cubic Bi2NaTl (#225) | r2SCAN+rVV10, for the best-conducting or the mean polarisation (remark: above a zero of ε1 at 2.96 eV that is too damped to count) | energy of the lowest plasmon for the best-conducting or the mean polarisation 10.69 eV
rhombohedral AcAgO2 (#166) | r2SCAN+rVV10 | magnetic moment 0.00 μB per atom